Calculated properties

I-42d CdGeAs2(101) on I-42d AgGaSe2(101), fit 2 by r2SCAN+rVV10 → potential step due to the interface dipole -0.45 eV
Bi₈AuIr₃ (R3̄, No. 148) by r2SCAN+rVV10 → magnitude of the Au quadrupole coupling constant 201 MHz, highest-frequency Au NQR line 101 MHz
La2CuCoO6 (P21/c) by r2SCAN+U → mean Bader charge on lanthanum atoms 2.17 e, mean Bader charge on copper atoms 1.37 e, mean Bader charge on cobalt atoms 1.71 e, mean Bader charge on oxygen atoms -1.24 e
film of YN₀.₃₉O₀.₉₁ on GaN by r2SCAN with hybrid band edges (remark: a learned potential made the glass; this method missed its lab check) → valence band offset E_v(GaN) − E_v(YN0.39O0.91) -0.434 eV
Hg₂Li₂TeO₆ (C2/m, No. 12) by r2SCAN → magnitude of the Hg quadrupole coupling constant 583 MHz, highest-frequency Hg NQR line 293 MHz
Cr3GaN (P-4m2) by r2SCAN + spin-orbit coupling → magnetocrystalline anisotropy constant 0.19 MJ/m³, MAE 0.024 meV per magnetic atom
Zn₂Ir₂SrB (P4/mmm, No. 123) by r2SCAN → EFG V_zz (Ir) -23.8 ×10²¹ V/m², EFG asymmetry parameter η at the Ir site 0.51
MnLa₂Ge₄ (Amm2, No. 38) by r2SCAN (remark: metallic, and in good metals electrons carry most of the heat) → longitudinal speed of sound 4.43 km/s, v_t 2.56 km/s, average elastic wave velocity v_m 2.84 km/s, Debye temperature T_D 298 K, theoretical minimum κ_L 0.66 W/(m·K)
Pt₃Mg₂O₈ (C2/m, No. 12), Ni_Mg defect, chemical potentials set by the host's decomposition products by r2SCAN with HSE06 band edges (remark: further charges may be stable) → formation energy with the Fermi level at midgap 0.32 eV
IrBa₂N (I4̄2d, No. 122), 193Ir Mössbauer spectroscopy by r2SCAN+rVV10 → nuclear quadrupole splitting of Ir -8.75 mm/s, EFG V_zz (Ir) -56.7 ×10²¹ V/m², EFG asymmetry parameter η at the Ir site 0.00
Mg8IrIn2 (Immm), 193Ir Mössbauer spectrum by r2SCAN → nuclear quadrupole splitting of Ir -1.92 mm/s, EFG V_zz (Ir) -12.3 ×10²¹ V/m², EFG asymmetry parameter η at the Ir site 0.25
RbAuSeS2 (C2/c) by r2SCAN+rVV10 → magnitude of the Au quadrupole coupling constant 724 MHz, highest-frequency Au NQR line 362 MHz
a-SiO₂/largely crystalline HfO₂ with a mixed MoO_x–PaO_x layer (75% Mo, 25% Pa) by r2SCAN (remark: a learned potential made the glass; the threshold shift missed its lab check) → gate threshold voltage shift -0.326 V, excess energy per cation over the crystalline oxide -0.004 eV
Cu6Sn5 (C2/c), neutral Sn vacancy, site 4e at 0 0.8 0.25, Sn-rich by r2SCAN (remark: ends as Cu on Sn's site, 4.7 Å from a vacancy of Cu) → E_f 0.5 eV
3R-MoTe2 (R3m), interstitial Mo by HSE06 (remark: further charges may be stable) → (1+/2+) CTL above the VBM 0.46 eV, (1+/2+) CTL below the CBM 0.78 eV
Nb2S9 (P-1) by HSE06 + spin-orbit coupling → intrinsic thermopower at 900 K -440 uV/K
Pt(111) on BP(110) by r2SCAN+rVV10 (remark: this method failed its lab check) → Young's contact angle 36 °
FeI₂ (C2/m, No. 12) by r2SCAN+U+rVV10 shifted to the HSE06 gap → refractive index at 589 nm at 16° to the c axis 2.27, refractive index n_b at 589 nm 2.35, index of refraction at 17° to the a-axis for a wavelength of 589 nm 2.45
Ga₄Fe₃Sc₂ (Fmmm, No. 69) by r2SCAN + spin-orbit coupling → magnetocrystalline anisotropy constant 0.20 MJ/m³, MAE 0.057 meV per magnetic atom, magnetocrystalline anisotropy field μ₀H_A 1.2 T, magnetic hardness parameter κ 1.16, theoretical maximum energy product 37 kJ/m³
SiC (P6₃mc, No. 186), positive charge carriers (holes) by HSE06 + spin-orbit coupling → thermopower at 600 K for a doping level of 1e+18 cm⁻³ 686 uV/K, thermopower at 600 K for a doping level of 1e+19 cm⁻³ 488 uV/K, thermopower at 600 K for a doping level of 1e+20 cm⁻³ 292 uV/K, thermopower at 600 K for a doping level of 1e+21 cm⁻³ 119 uV/K
Bi₆PtIr (C2/m, No. 12) by r2SCAN+rVV10 → EFG V_zz (Ir) -1.12 ×10²¹ V/m², EFG asymmetry parameter η at the Ir site 0.94, magnitude of the Ir quadrupole coupling constant 22.0 MHz, highest-frequency Ir NQR line 12.5 MHz, EFG V_zz (Pt) 0.91 ×10²¹ V/m², EFG asymmetry parameter η at the Pt site 0.28
GaSrGeH (P3m1, No. 156), T = 600 K by r2SCAN → four-phonon share of heat-carrying phonon scattering in per cent 19
Li5ReO6 (C2/m), interstitial O, in the growth that favours it most by r2SCAN with HSE06 band edges → E_f(q = +3, E_F = E_VBM) -0.56 eV, E_f(q = +2, E_F = E_VBM) 0.19 eV
ReHgK₂Cl₈ (P2/m, No. 10) by r2SCAN+rVV10 → magnitude of the Hg quadrupole coupling constant 471 MHz, highest-frequency Hg NQR line 240 MHz, EFG asymmetry parameter η at the Re site 0.14
Sn₆AuCu (C2/m, No. 12) by r2SCAN → EFG V_zz (Au) 8.15 ×10²¹ V/m², EFG asymmetry parameter η at the Au site 0.33
La3IrIn2 (Cmmm), 193Ir Mössbauer spectrum by r2SCAN → nuclear quadrupole splitting of Ir 3.67 mm/s, EFG V_zz (Ir) 22.8 ×10²¹ V/m², EFG asymmetry parameter η at the Ir site 0.52
CrMnK₂Cl₆ (I4/m, No. 87) by r2SCAN + spin-orbit coupling → orbital moment of Mn for c-axis magnetisation 0.003 μ_B, orbital moment μ_L of Mn for spins parallel to the a axis 0.005 μ_B, orbital moment μ_L of Cr for spins parallel to the a axis -0.008 μ_B
In₄AuPd₃Ba₂ (P4̄m2, No. 115), 197Au Mössbauer spectroscopy by r2SCAN → nuclear quadrupole splitting of Au 2.35 mm/s, EFG V_zz (Au) 22.2 ×10²¹ V/m², EFG asymmetry parameter η at the Au site 0.00
walstromite (Ca₂BaSi₃O₉), Co_Ca defect, 2i site at (0.27, 0.22, 0.49), under the growth conditions most favorable for the defect by r2SCAN with HSE06 band edges → E_f(q = +2, E_F = E_VBM) -1.09 eV, E_f(q = +1, E_F = E_VBM) -0.91 eV, E_f(q = 0, E_F = E_VBM) 0.87 eV
monolayer WSSe (Se side down) on Pd(110) by r2SCAN+rVV10 → vacuum level shift on adding the 2D layer 0.304 eV
YLa₂Sr (R3̄m, No. 166) by r2SCAN → resistivity–mean free path product along the worst axis 29.4 ×10⁻¹⁶ Ω m²
KPuO₅C (P6₃/mmc, No. 194), T = 300 K by r2SCAN → lattice thermal conductivity 2.7 W/(m·K), polycrystalline lattice thermal conductivity (100 nm grain size) 2.3 W/(m·K), thermal diffusivity of the lattice 1.3 mm²/s, heat-capacity-weighted phonon–phonon linewidth in per cent of frequency 2.7